Within HSE06 with spin–orbit coupling, electrons in the conduction band of TcP$_3$ (No. 62) is found to have a 900 K Seebeck coefficient when doped to 1e+18 carriers per cubic centimeter of -374 μV K⁻¹, a 900 K Seebeck coefficient when doped to 1e+19 carriers per cubic centimeter of -525 μV K⁻¹, a 900 K Seebeck coefficient when doped to 1e+20 carriers per cubic centimeter of -343 μV K⁻¹ and a 900 K Seebeck coefficient when doped to 1e+21 carriers per cubic centimeter of -181 μV K⁻¹.
Within r2SCAN with spin–orbit coupling, holes in Ca$_2$TiSnSi$_2$O$_{10}$ (No. 2) is found to have a 900 K Seebeck coefficient when doped to 1e+18 carriers per cubic centimeter of 832 μV K⁻¹, a 900 K Seebeck coefficient when doped to 1e+19 carriers per cubic centimeter of 633 μV K⁻¹, a 900 K Seebeck coefficient when doped to 1e+20 carriers per cubic centimeter of 435 μV K⁻¹ and a 900 K Seebeck coefficient when doped to 1e+21 carriers per cubic centimeter of 236 μV K⁻¹.
Within r2SCAN with spin–orbit coupling, electrons in the conduction band of In$_3$GaN$_4$ (No. 8) (remark: The undoped crystal's own electrons and holes change the coefficient by 10 μV/K or more up to 10¹⁸ per cm³ at 600 K and up to 10¹⁸ at 900 K, and the second set's often at heavier doping and lower temperature too. Those values hang on the gap, and on giving electrons and holes the same relaxation time. r2SCAN usually makes a gap too narrow. HSE06 gives these bands a gap of 1.02 eV) is found to have a 900 K Seebeck coefficient when doped to 1e+18 carriers per cubic centimeter of -163 μV K⁻¹ and a 900 K Seebeck coefficient when doped to 1e+19 carriers per cubic centimeter of -132 μV K⁻¹.
Electrons in the conduction band of SrB$_2$C$_2$ (No. 140) was studied in r2SCAN with spin–orbit coupling (remark: The undoped crystal's own electrons and holes change the coefficient by 10 μV/K or more up to 10¹⁸ per cm³ at 600 K and up to 10¹⁹ at 900 K, and the second set's often at heavier doping and lower temperature too. Those values, of which some even have their sign reversed, hang on the gap, and on giving electrons and holes the same relaxation time. r2SCAN usually makes a gap too narrow. HSE06 gives these bands a gap of 0.85 eV), where its 900 K Seebeck coefficient when doped to 1e+18 carriers per cubic centimeter equals 16 μV K⁻¹, its 900 K Seebeck coefficient when doped to 1e+19 carriers per cubic centimeter equals -203 μV K⁻¹, its 900 K Seebeck coefficient when doped to 1e+20 carriers per cubic centimeter equals -261 μV K⁻¹ and its 900 K Seebeck coefficient when doped to 1e+21 carriers per cubic centimeter equals -113 μV K⁻¹.
Within r2SCAN with spin–orbit coupling, holes in LaSiBO5 (P31) is found to have a 900 K Seebeck coefficient when doped to 1e+18 carriers per cubic centimeter of 755 μV K⁻¹, a 900 K Seebeck coefficient when doped to 1e+19 carriers per cubic centimeter of 556 μV K⁻¹, a 900 K Seebeck coefficient when doped to 1e+20 carriers per cubic centimeter of 357 μV K⁻¹ and a 900 K Seebeck coefficient when doped to 1e+21 carriers per cubic centimeter of 147 μV K⁻¹.
Within r2SCAN with spin–orbit coupling, holes in RbTmS$_2$ (No. 166) is found to have a 900 K Seebeck coefficient when doped to 1e+18 carriers per cubic centimeter of 705 μV K⁻¹, a 900 K Seebeck coefficient when doped to 1e+19 carriers per cubic centimeter of 508 μV K⁻¹, a 900 K Seebeck coefficient when doped to 1e+20 carriers per cubic centimeter of 314 μV K⁻¹ and a 900 K Seebeck coefficient when doped to 1e+21 carriers per cubic centimeter of 150 μV K⁻¹.
Holes in Ga5As3S3 (Pmm2) was studied in r2SCAN with spin–orbit coupling, where its 900 K Seebeck coefficient when doped to 1e+18 carriers per cubic centimeter equals 554 μV K⁻¹, its 900 K Seebeck coefficient when doped to 1e+19 carriers per cubic centimeter equals 356 μV K⁻¹, its 900 K Seebeck coefficient when doped to 1e+20 carriers per cubic centimeter equals 169 μV K⁻¹ and its 900 K Seebeck coefficient when doped to 1e+21 carriers per cubic centimeter equals 74 μV K⁻¹.
Holes in ZrAs$_2$ (No. 62) was studied in r2SCAN with spin–orbit coupling (remark: The undoped crystal's own electrons and holes change the coefficient by 10 μV/K or more up to 10²⁰ per cm³ at 300 K, up to 10²¹ at 600 K and up to 10²¹ at 900 K, and the second set's often at heavier doping and lower temperature too. Those values, of which some even have their sign reversed, hang on the overlap, and on giving electrons and holes the same relaxation time. r2SCAN can close a real gap. HSE06 gives these bands no gap), where its 900 K Seebeck coefficient when doped to 1e+18 carriers per cubic centimeter equals -13 μV K⁻¹, its 900 K Seebeck coefficient when doped to 1e+19 carriers per cubic centimeter equals -12 μV K⁻¹, its 900 K Seebeck coefficient when doped to 1e+20 carriers per cubic centimeter equals -8 μV K⁻¹ and its 900 K Seebeck coefficient when doped to 1e+21 carriers per cubic centimeter equals 32 μV K⁻¹.
Within HSE06 with spin–orbit coupling, holes in CsAlCl4 (Pnma) (remark: The holes are so heavy that they may hop rather than move in bands, which the calculation assumes) is found to have a 900 K Seebeck coefficient when doped to 1e+18 carriers per cubic centimeter of 818 μV K⁻¹, a 900 K Seebeck coefficient when doped to 1e+19 carriers per cubic centimeter of 620 μV K⁻¹, a 900 K Seebeck coefficient when doped to 1e+20 carriers per cubic centimeter of 422 μV K⁻¹ and a 900 K Seebeck coefficient when doped to 1e+21 carriers per cubic centimeter of 226 μV K⁻¹.